* Mg-doped InP (F-43m, 6.25% of In sites substituted, 1.2×10²¹ cm⁻³), ordered doping with neutral centers, lattice parameters constrained to undoped r2SCAN+rVV10 values, excluding spin-orbit coupling: HSE06 on r²SCAN geometries (remark: not checked against measurements) number of free holes contributed by each dopant atom 1, computed undoped host band gap 1.389 eV
* free-standing (001) slab of monoclinic (P21/c) ZrO2 with 6 cation layers, H2O coverage of 3 per 27 Å² on each side: r²SCAN+rVV10 (remark: this method missed its lab check) E_surf (mean of both faces, relative to the crystal and free H2O at 0 K) -0.5 J/m2, average adsorption energy E_ads per H2O molecule, referenced to the clean slab (negative if favourable) -1.312 eV
* wurtzite GaN alloyed with Lu at 33.3% of the cation sites, (0001) epitaxial film, +1% biaxial strain, alloy modeled by one Ga32Lu16N48 SQS: LDA (remark: not checked against measurements) kt² 14.8 %
* reaction cyclo[CH2CH2CH2CH2CH2CH2]* → cyclo[CH2CH2CH2CH2CH2CH]* + H* on Si-terminated hexagonal MoSi2(10-11): harmonic transition-state theory on RPBE//rev-vdW-DF2 (remark: the reactant is unbound in this method, so this means little) base-10 logarithm of the forward reaction rate constant in s⁻¹ at 200 °C -5.8, base-10 logarithm of the forward reaction rate constant in s⁻¹ at 300 °C -2.7, base-10 logarithm of the forward reaction rate constant in s⁻¹ at 400 °C -0.5
* Zr2Al2O7 in the amorphous state, reaction Al-O + NH3 → Al-NH2 + H-O of one molecule with one Al-O bond, attack at Al with 6 O nearest neighbors, breaking a typical 1.85 Å bond to O, which has 2 Al and 1 Zr neighbors and bond angles of 111° and 114° with that bond: PBE0-D3(BJ) on r²SCAN+rVV10 geometries (remark: not checked against measurements; a learned potential made the glass; other bonds change too; the search is unsure in glasses with a metal) energy of the pre-reaction complex relative to the gas-phase molecule and the bare glass 2.15 eV
* hexagonal rhenium (No. 194), substitutional Mo dopant: r²SCAN (remark: not checked against measurements) heat of solution of Mo from bulk molybdenum 0.59 eV
* h-BN (P63/mmc), Na on B's site: DD-RSH-CAM (remark: a charge may not be stable) trap level Et − Ev (0/+) 1.35 eV, trap depth Ec − Et (0/+) 5.38 eV, trap level Et − Ev (−/0) 3.54 eV, trap depth Ec − Et (−/0) 3.19 eV, trap level Et − Ev (2−/−) 4.14 eV, trap depth Ec − Et (2−/−) 2.59 eV
* the gas-phase ligand exchange SnCl4 + AlI3 → SnCl3I + AlClI2: ωB97M-V//ωB97X-D3(BJ) (remark: not checked against measurements) ΔH_rxn at 298 K -33.3 kJ mol⁻¹, reaction Gibbs energy ΔrG at 100 °C and 1 bar -41.1 kJ mol⁻¹, reaction Gibbs energy ΔrG at 200 °C and 1 bar -43.2 kJ mol⁻¹, reaction Gibbs energy ΔrG at 300 °C and 1 bar -45.3 kJ mol⁻¹, reaction Gibbs energy ΔrG at 400 °C and 1 bar -47.4 kJ mol⁻¹
* rhombohedral indium gallium zinc oxide (No. 160), Cr dopant on a Zn site, ordered cell, 1 × 10²⁰ defects per cm³, each with charge +2 and 2 unpaired electrons, no phonon scattering by free carriers: HSE06 (partly with r²SCAN force constants) + T-matrix and Boltzmann transport (remark: the same calculation in r2SCAN missed its lab check on dopants that give free carriers; the defect's scattering is probably a little low; leaves out scattering by the defect's spin or reorientation; the real, disordered material conducts heat much less well) mean phonon scattering rate at 0.5 THz due solely to defect-induced IFC changes 0.028 ns⁻¹, mean phonon scattering rate at 1 THz due solely to defect-induced IFC changes 0.48 ns⁻¹, mean phonon scattering rate at 1.5 THz due solely to defect-induced IFC changes 3.3 ns⁻¹, mean phonon scattering rate at 2 THz due solely to defect-induced IFC changes 23 ns⁻¹, mean phonon scattering rate at 3 THz due solely to defect-induced IFC changes 56 ns⁻¹, mean phonon scattering rate at 4 THz due solely to defect-induced IFC changes 57 ns⁻¹
* Al(N(CH3)2)(acac)_ads → Al(N(CH3)2)_ads + acac_ads on an IrAl(110) slab with a mixed Al/Ir surface layer, acac: acetylacetonate: rev-vdW-DF2 (remark: this method puts whole depositions too far uphill) surface reaction energy ΔE, each adsorbate in its own cell 1.07 eV
* zincblende zinc selenide, Sn dopant on a Zn site: DD-RSH-CAM (remark: a charge may not be stable) FWHM at 300 K of the luminescence from hole capture by a centre of charge +1 0.40 eV
* AB-type thermal ALD cycle (A = RuH2(PF3)4, B = SiH2I2) for RuSi on the Ru/Si termination of CsCl-type RuSi(110), doses: 10 Pa for 2 s then 100 Pa for 10 s, with 5 s purges: a mean-field microkinetic model on RPBE//rev-vdW-DF2 (worse than guessing on published processes) (remark: this model missed its lab check; growth from the precursor alone may be false; some by-products' volatility is assumed; no growth of RuSi; that may be false, as this functional puts deposition too far uphill) net GPC (Ru, 400 °C) 0.00 atoms/nm², net GPC (Si, 400 °C) 0.00 atoms/nm²
* Si substituting for Ni at the coincidence interface of NiAl(110) with bcc Ta(110), substituting on the most open Ni site, one solute atom per 0.70 nm², matched at 2:3 surface cells, rotated by 0°, Ta strained by 0.1% and 0.1%: r²SCAN (remark: not checked against measurements; an idealized interface, with no sites tried inside the Ta; an atom of the other material was displaced; the solute relaxes over 1 Å off that site) energy change on moving the solute from a substitutional site in bulk NiAl to the segregation site -1.66 eV
* a-Si3N4 with 4.3 NH2/nm² and 4.3 NH/nm², reaction NH2* + imidazole → N2C3H3* + NH3, supercell area of 1.16 nm²: rev-vdW-DF2//r²SCAN+rVV10 (remark: not checked against measurements; its edge-sharing tetrahedra may be unusually reactive; one patch of a glass that a learned potential made; other bonds change too; the slab has a lower form) reaction energy from the separated reactants to the adsorbed products -0.54 eV, overall energy change of reaction from isolated reactants to isolated products -0.39 eV, desorption energy of the gaseous by-product 0.15 eV
* α-In2Se3-structured Ga2S3 single layer, at -4% biaxial strain, in a form with sixfold metals and the middle anion centred (AbCaB), on the polar form's lattice: r²SCAN (remark: not checked against measurements) energy relative to the polar form 301.43 meV per 5-atom cell
* tetragonal (P42/nmc) HfO2 with Ti on 6.25% of the cation sites, clamped to the polar phase's (111) plane at -1% biaxial strain, in its own lowest orientation, one quasi-random Hf30Ti2O64 cell: LDA (remark: the same calculation in r2SCAN+rVV10 missed its lab check; the tetragonal cell is distorted, and is tetragonal only on average) relative energy (polar Pca2_1 film = 0) 46.7 meV per formula unit
* one silver adatom on free-standing graphene bearing a Stone-Wales defect, at the saddle point for penetration through the sheet: r²SCAN+rVV10 (remark: the atom heals the defect) magnitude of z relative to the sheet midplane 0.20 Å, Bader charge of Ag 0.62 e, Ag magnetic moment (Hirshfeld) 0.01 μ_B, total magnetic moment 1 μ_B, shortest Ag–C distance d_min 1.93 Å, energy required to deform the sheet 8.06 eV
* loss of one H atom from adsorbed HCOOH to the Rh(111) surface, leaving COOH* and H*, at a chlorine precoverage of 6.0 atoms per nm², A = 1.01 nm²: harmonic transition-state theory on RPBE//rev-vdW-DF2 (remark: the reactant is unbound in this method, so this means little) base-10 logarithm of the forward reaction rate constant in s⁻¹ at 200 °C 5.8, base-10 logarithm of the forward reaction rate constant in s⁻¹ at 300 °C 6.9, base-10 logarithm of the forward reaction rate constant in s⁻¹ at 400 °C 7.6
* Ge(SiH3)(OH)2-SiH3 + HO2⁻ reaction in aqueous solution (Ge–Si bond oxidation, SiGe cluster model), without extra explicit H₂O, c(etchant) = 1 mol/L, stepwise oxidation route: ωB97M-V/C-PCM//B3LYP-D4 (remark: this method missed its lab check; no saddle was found, so a constrained structure stands in for it; with so few waters the separated reactants lie too high, so the etchant seems too reactive) G_rel(TS2) at 25 °C (Ge–Si bond rupture, isolated reactants = 0) -56.5 kJ mol⁻¹
* cubic gallium phosphide (No. 216), interstitial copper atom at a (110)-oriented antiphase boundary, with an in-plane translation away from the ideal structure, q = +1: PBEsol on rescaled r²SCAN geometries (VASP) (remark: not checked against measurements) ΔE_seg, most favourable site in the fault, negative values favouring segregation 0.029 eV, segregation energy at the lowest-energy site near the fault (negative = bound) -0.023 eV
* bixbyite In2O3 (Ia-3), interstitial Zn, charge +2, no free-carrier scattering, 1e20 defects/cm³: PBEsol (partly with r²SCAN force constants) + T-matrix and Boltzmann transport (remark: the same calculation in r2SCAN missed its lab check on dopants that give free carriers; the defect's scattering is probably a little low) mean phonon scattering rate at 0.5 THz due solely to defect-induced IFC changes 0.18 ns⁻¹, mean phonon scattering rate at 1 THz due solely to defect-induced IFC changes 3.7 ns⁻¹, mean phonon scattering rate at 1.5 THz due solely to defect-induced IFC changes 30 ns⁻¹, mean phonon scattering rate at 2 THz due solely to defect-induced IFC changes 100 ns⁻¹, mean phonon scattering rate at 3 THz due solely to defect-induced IFC changes 120 ns⁻¹, mean phonon scattering rate at 4 THz due solely to defect-induced IFC changes 110 ns⁻¹
* amorphous HfO2 surface bearing 6.7 OH groups per nm², reaction O-[C3H9Si]* + HfCp2Cl2 → O-Hf(C5H5)2Cl* + [C3H9Si]Cl (HfCp2Cl2 = dichlorobis(cyclopentadienyl)hafnium) at a full inhibitor layer of (dimethylamino)trimethylsilane (bound by SiMe3(NMe2) + H* → SiC3H9* + C2H7N; 2.5 per nm²), less one molecule per cell,, A = 1.19 nm², P = 10 Pa: transition-state theory on HSE06-D3(BJ)//r²SCAN+rVV10 (remark: not checked against measurements; one patch of a glass that a learned potential made; with estimated vibrations) log10 of the net turnover frequency in s⁻¹ at 150 °C, neglecting competing reactions -22.1, log10 of the net turnover frequency in s⁻¹ at 250 °C, neglecting competing reactions -17.1, log10 of the net turnover frequency in s⁻¹ at 350 °C, neglecting competing reactions -14.4
* a-Ga-Zn-O (cation ratio Ga:Zn = 1:2), Zn atom (bonded to 4 O; 2.56 Å from the defect) at interstitial H (charge +1; as a hydroxyl; nearest metals Ga at 2.4 Å, Zn at 2.5 Å, Zn at 2.5 Å, Zn at 2.6 Å and Zn at 2.8 Å): r²SCAN (remark: not checked against measurements; a learned potential made the glass; includes a lasting rearrangement of the glass; without the cell's charged background, about 0.2 eV higher per unit of positive charge; with the core hole its sign may differ) initial-state Zn 1s core-level binding energy shift relative to the Zn average in the defect-free film 0.00 eV, Zn 1s binding energy shift without final-state effects, relative to the same atom in the absence of the defect 0.18 eV
* the reaction SiH3OH* → SiH2OH* + H* on Ru(0001): r²SCAN+rVV10//rev-vdW-DF2 (remark: the same calculation in rev-vdW-DF2 missed its lab check; it probably has a faster way to split; no saddle was found on the path; a reactant or product has no intact minimum) maximum energy along the proposed reaction path, relative to the gas-phase reactant -3.18 eV
* zeta-niobium pentoxide, Hf dopant on a Nb site, μi = μi(pure element) for every species: rev-vdW-DF2 with HSE06 band edges (remark: not checked against measurements) E_form (EF at midgap) -0.74 eV, favored charge state for the Fermi level at the gap center -1 e
* gaseous As(OMe), name: methoxoarsenic: ωB97M-V//ωB97X-D3(BJ) As 4p weight in the excess-electron MO of the relaxed anion 94 %, r_rms (added-electron orbital, anion at its optimized geometry) 1.9 Å
* aqueous conversion of [Ba(C2H3O2)(H2O)7]⁺ (distorted dodecahedral, singlet, ligand bound by 1 carboxyl O) to [Ba(C2H3O2)(H2O)5]⁺ (pentagonal bipyramidal, singlet, ligand bound by 2 carboxyl O), balanced by liquid water; ligand, in any protonation state: acetate: ωB97M-V/SMD//B3LYP-D4 with no outer waters (remark: not checked against measurements) ΔG⦵ at 25 °C -5.1 kJ mol⁻¹
* elementary reaction Ti(CH3C(CH2)CH3)(CH3)Cl2* → Ti(CH3)Cl2* + CH3C(CH2)CH3* on the Al termination of Al3Ti(110): harmonic transition-state theory on optB88-vdW//rev-vdW-DF2 (remark: the same calculation in rev-vdW-DF2 missed its lab check on barriers; the saddle is mainly another motion than the bond's breaking) base-10 logarithm of the forward reaction rate constant in s⁻¹ at 200 °C 4.6, base-10 logarithm of the forward reaction rate constant in s⁻¹ at 300 °C 6.0, base-10 logarithm of the forward reaction rate constant in s⁻¹ at 400 °C 7.0, log10 of the reverse rate coefficient in s⁻¹ per surface site at 300 °C, for unit coverages of the reacting species 4.9
* Mg-doped wurtzite Al0.67Sc0.33N with 12.5% cation substitution and compensating N vacancies on 4.17% of N sites, 0 GPa, Al26Sc16Mg6N46 quasirandom supercell, single configuration: r²SCAN (remark: the same calculation in r2SCAN+rVV10 missed its lab check) εxx^∞ (x ⊥ c) 5.03, optical dielectric constant along the c-axis 5.40
* bare (110) face of molybdenum, bis(ethylbenzene)molybdenum adsorbed on a full inhibitor layer of trimethoxy(propyl)silane (bound by Si(nPr)(OMe)3 → SiC5H13O2* + CH2O* + ½ H2; 2.0 per nm²), supercell area of 1.54 nm²: optB88-vdW//r²SCAN+rVV10 (remark: not checked against measurements) molecular adsorption energy (negative if bound) -1.10 eV
* splitting of surface-bound MoN(CO)3 into surface-bound Mo(CO)3 and one nitrogen adatom on the (001) face of beta-Mo2N terminated by molybdenum and nitrogen: RPBE//rev-vdW-DF2 (remark: this method puts whole depositions too far uphill) surface reaction energy ΔE, each adsorbate in its own cell 0.04 eV
* the gas-phase reaction W(vinyl)Cl5 → WCl5 + vinyl: a collision-limit estimate on r²SCAN-D4//PBE0-D3(BJ) (remark: not checked against measurements; spin-orbit coupling is treated only roughly) upper-bound log10 k(p→∞) at 200 °C, with k in s⁻¹ 3.2, upper-bound log10 k(p→∞) at 300 °C, with k in s⁻¹ 5.9, upper-bound log10 k(p→∞) at 400 °C, with k in s⁻¹ 7.8